{"formula": "Sr2HfTiO6", "sg": "Fm-3m", "xc": "WC", "remark": "doubtful: it includes the strain energy of another functional's geometry", "mixing enthalpy with respect to Pm-3m SrTiO3 and Pm-3m SrHfO3 [meV per atom]": 3.935}